Crystal & System & Method & Shortest distance from the molecule's C to the surface's Ru [Å] & Height of the precursor's Ru above the undisturbed layer's top heavy atom [Å] & Net Bader charge of the adsorbed molecule [e] \\
\hline
bare Ru(0001) & bis(ethylcyclopentadienyl)ruthenium adsorbed on a full inhibitor layer of iodoethane (bound by EtI → C2H4* + I* + ½ H2; 2.5 per nm²), less one molecule per cell,, 1.57 nm² cell & r2SCAN+rVV10 & 2.40 & 2.0 & -0.07 \\